Simulation summary

With HSE06, we obtain for rhombohedral Au1 Ba2 Cu1 (#160) a formation enthalpy of -0.4 eV per atom.
With PET-MAD-S 1.6 (machine-learned potential), we obtain for orthorhombic Mo1 P2 V1 (#26) a formation enthalpy of -0.7 eV per atom.
With LDA, we obtain for rhombohedral Mg1 Pb4 Se5 (#160) (remark: doubtful: it includes the strain energy of another functional's geometry) a formation enthalpy of -0.4 eV per atom.
Calculations on InBi2Te (P-1) with PET-OMat-S (machine-learned potential) yield a formation enthalpy of -0.1 eV per atom.
With PBEsol, we obtain for tetragonal ordered Al₀.₈Ga₀.₂ (#87) a formation enthalpy of 0.0 eV per atom.
Calculations on Al7As6Sb (R3m) with PET-OMAD-S+D3(BJ) (machine-learned potential) yield a formation enthalpy of -0.3 eV per atom.
Calculations on BaCd2 (P6/mmm) with optB88-vdW yield a formation enthalpy of -0.4 eV per atom.
With SOGGA, we obtain for monoclinic Mn1 Ni10 Sn1 (#12) a formation enthalpy of -0.1 eV per atom.
Calculations on cubic ordered V₃Sn₀.₅Ge₀.₅ (#200) with HSE06 yield a formation enthalpy of -0.3 eV per atom.
Calculations on rhombohedral ordered Sn₁.₅Si₀.₅Pb₃ (#160) with HSE06 yield a formation enthalpy of 0.3 eV per atom.
With OFR2, we obtain for trigonal C1 N1 Ta2 (#164) a formation enthalpy of -0.7 eV per atom.
With MACE-MPA-0+D3(BJ) (machine-learned potential), we obtain for monoclinic Bi4 Cl4 O1 S1 Se2 (#8) (remark: doubtful: it relaxed to a cell whose proportions differ from the given one's by over 8%) a formation enthalpy of -0.9 eV per atom.
With PBEsol, we obtain for monoclinic Ag1 Ca1 Ga1 Te3 (#8) a formation enthalpy of -0.5 eV per atom.
Calculations on tetragonal ordered BaZn₀.₅Cd₀.₅ (#123) with mBEEF yield a formation enthalpy of -0.3 eV per atom.
With AM05, we obtain for Li6InSn (P-6m2) a formation enthalpy of -0.3 eV per atom.
Calculations on RuGa2Al6 (P-62m) with PET-OMat-S (machine-learned potential) yield a formation enthalpy of -0.2 eV per atom.
With rev-vdW-DF2, we obtain for tetragonal Ag1 Rh2 Y3 (#123) a formation enthalpy of -0.7 eV per atom.
Calculations on monoclinic Ag1 C6 Cu2 K3 (#12) with PBEsol (remark: doubtful: it relaxed to a cell whose proportions differ from the given one's by over 8%) yield a formation enthalpy of 0.4 eV per atom.
With MS1, we obtain for Mo3Co (Pm-3n) a formation enthalpy of 0.1 eV per atom.
With vdW-DF3-opt2, we obtain for tetragonal Pb3 Si5 (#121) a formation enthalpy of 0.4 eV per atom.
With rSCAN, we obtain for Mo4GaGe (P4/mmm) (remark: doubtful: it includes the strain energy of another functional's geometry) a formation enthalpy of -0.1 eV per atom.
Calculations on rhombohedral As1 La1 O1 Zn1 (#166) with r2SCAN yield a formation enthalpy of -2.1 eV per atom.
Calculations on AlGa3S2Te4 (P1) with PBEsol yield a formation enthalpy of -0.4 eV per atom.
Calculations on orthorhombic Al4 Cu1 Pd2 (#65) with optB88-vdW yield a formation enthalpy of -0.6 eV per atom.